Simulation summary

YLuMg2P2O2 (P2/m, No. 10) | r²SCAN | direction-averaged hole mass m_h (harmonic mean): 0.623 m_e | median energy of optical excitations: 5.589 eV
TaHf7 (I4/mmm, No. 139) | PBEsol | frequency of the lowest Γ-point optical mode (negative values denote imaginary frequencies): -34.19 1/cm